crystal, system, method, remark, thermodynamically stable charge state for all Fermi levels in the GaAs gap [e]
As dangling bond (backed by two Ga and one As) with added H near the interface of Al2O3 on As-terminated GaAs(001), "1.2 Å deep in GaAs, measured from interface 2, its As-terminated (001) bottom face adjoining Al₂O₃", r2SCAN meta-GGA, one site in one model; shallow levels aren't counted; a lower structure may be missing, 0.00